DFT results

| compound | space group | system | method | remark | result |
|---|---|---|---|---|---|
| GaCl + NH2 dissociation channel of the isolated GaCl(NH2) molecule | - | - | PBE0-D3(BJ)//ωB97X-D3(BJ) | not checked against measurements | bond dissociation energy at 0 K 1.36 eV |
| cubic indium(III) oxide | - | F–H complex (F_i–H_i), charge +1, spin 1/2, about C1 symmetry, nucleus: In with 6 O at 2.08 to 2.27 Å, 2.27 Å from the atom with the most spin | r2SCAN on HSE06 geometries | the defect's images may have set the spin's place | quadrupole coupling eQVzz/h of ¹¹⁵In 232 MHz; net spin on the atom (in its Voronoi cell) -0.007 electrons |
| gas-phase ion-pair formation e⁻ + WF5(NEtMe) → WF5⁻ + NEtMe⁺ (rearranged) + e⁻ | - | - | ωB97M-V//ωB97X-D3(BJ) | not checked against measurements | thermochemical threshold energy at 0 K 5.79 eV |
| bare TiN(100) | - | reaction [C4H10O3P]* + Mo(cht)(CO)3 → [C4H10O3P]Mo(cht)(CO)2* + CO (Mo(cht)(CO)3 = tricarbonyl(cycloheptatriene)molybdenum) at a full inhibitor layer of butylphosphonic acid (bound by BuPO3H2 → PC4H10O3* + ½ H2; 5.6 per nm²), 1.78 nm² cell, gas at 10 Pa | transition-state theory on rev-vdW-DF2//r2SCAN+rVV10 | not checked against measurements; a structure isn't fully relaxed; from a constrained structure, not a true saddle; with estimated vibrations | log10 of the rate constant of the reaction from the adsorbed state in s⁻¹ (250 °C) -82.1 |
| TiO2 in its rutile form | - | (110) film clamped to the lattice of IrO2, space group Cmm2 | DFT-PBEsol | not checked against measurements | lowest zone-center optical phonon (24-atom cell, no LO-TO splitting) 62 cm-1; highest zone-center optical phonon (24-atom cell, no LO-TO splitting) 844 cm-1 |
| silicon (Si) | #227 | ordered alloy formed by replacing 1 out of every 16 Si atoms with B, F-43m Si15B cell, zero net charge, (111)[11-2] shear deformation with all other strains free to relax | DFT-r2SCAN | - | true shear stress (at 21% shear strain) 8.55 GPa; true shear stress (at 24.5% shear strain) 9.01 GPa; true shear stress (at 28% shear strain) 9.20 GPa; true shear stress (at 31.5% shear strain) 9.51 GPa; true shear stress (at 35% shear strain) 9.64 GPa; true shear stress (at 38.5% shear strain) 9.45 GPa |
| OH-terminated α-Al2O3(0001) with 15.3 bridging OH nm⁻² | - | band of the O-H stretch of OH bonded to two Al (the lower in wavenumber of 2 such; one mode per cell) at the reacting site before the step O-H* + SiMe3(NMe2) → O-SiMe3* + HNMe2, in-plane cell area of 1.4 nm² | r2SCAN+rVV10 | not checked against measurements | infrared intensity (per cell, field normal to the surface) 7.1 km/mol |
| fcc Al(100) under a thin melt-quenched Al2O3 layer | - | layer of 51 atoms per nm², mean of 2 samples, 128 Å² surface cell | LAK + Boltzmann transport | the same calculation in r2SCAN missed its lab check; a learned potential made the layer | diffuseness 1 - p of electron scattering (share of drift momentum lost, 0 if specular) 0.759; added resistivity times thickness per surface of a thick film 8.79 μΩ cm nm |